[DFT (PBEsol)] NaLa2Si2SBr [R3m], (0001) surface: surface energy σ = 0.29 J/m²
[r2SCAN meta-GGA] DyNi4B(0001) surface [P6/mmm, No. 191], spin-unpolarized: surface energy σ = 2.06 J/m²
[r2SCAN meta-GGA] Pb6ZrO8(100) surface [P2_1/c, No. 14]: surface energy σ = 0.05 J/m²
[r2SCAN meta-GGA] BeB2CN4(110) surface [I-4, No. 82]: surface energy σ = 2.34 J/m²
[r2SCAN+rVV10] Cs2CdGeTe4(130) surface [C2, No. 5]: surface energy σ = 0.22 J/m²
[r2SCAN meta-GGA] ZrTaB4(10-17) surface [R-3m, No. 166]: surface energy σ = 3.07 J/m²
[r2SCAN+rVV10] CdTeSe [P213], (302) surface: surface energy σ = 0.45 J/m²
[r2SCAN meta-GGA] TiSnO3(10-10) surface [R3m, No. 160]: surface energy σ = 0.69 J/m²
[DFT (PBEsol)] Bi3Rh3O11(100) surface [Pn-3, No. 201] (remark: perhaps lowered by a distortion): surface energy σ = 1.01 J/m²
[r2SCAN+rVV10] Cs2RbAsTe3(11-1) surface [C2/c, No. 15]: surface energy σ = 0.27 J/m²
[r2SCAN+rVV10] LiSc2Al5(110) surface [I4/mmm, No. 139]: surface energy σ = 1.54 J/m²
[r2SCAN+rVV10] Cs2RbBiTe3 [Pnma], (121) surface: surface energy σ = 0.25 J/m²
[r2SCAN meta-GGA] NiZnAl4(110) surface [P4/mcc, No. 124], spin-unpolarized: surface energy σ = 1.12 J/m²
[r2SCAN meta-GGA] Rb4Hf4Ge3O16(100) surface [P-4, No. 81] (remark: perhaps lowered by a distortion): surface energy σ = 0.56 J/m²
[r2SCAN meta-GGA] ScNi2B2C(111) surface [Cmcm, No. 63], spin-unpolarized (remark: perhaps lowered by a distortion): surface energy σ = 1.76 J/m²
[r2SCAN+rVV10] Na3MgBiSe [Cc], (021) surface: surface energy σ = 0.35 J/m²
[r2SCAN meta-GGA] SiO2(10-1) surface [Cc, No. 9] (remark: may be polar): surface energy σ = 1.53 J/m²; vs expt.: SiO2 (phase not stated): mean surface energy = 0.287 J/m² (surface free energy in vacuo)
[r2SCAN meta-GGA] HgCd3In2As2S4(110) surface [P1, No. 1]: surface energy σ = 0.32 J/m²
[r2SCAN meta-GGA] Zr4Si7 [P-4m2], (103) surface: surface energy σ = 1.76 J/m²
[r2SCAN meta-GGA] Zr5Mo(110) surface [C2/m, No. 12]: surface energy σ = 1.71 J/m²
[r2SCAN meta-GGA] ScFePt2(100) surface [P4/mmm, No. 123]: surface energy σ = 2.05 J/m²
[r2SCAN+rVV10] Cu3GeS4(110) surface [P-43m, No. 215]: surface energy σ = 0.74 J/m²
[r2SCAN+rVV10] NF3(531) surface [Fd-3, No. 203] (remark: perhaps lowered by a distortion): surface energy σ = 0.03 J/m²
[r2SCAN+U+rVV10] SrNiO3(110) surface [C2/c, No. 15], spin-unpolarized: surface energy σ = 1.12 J/m²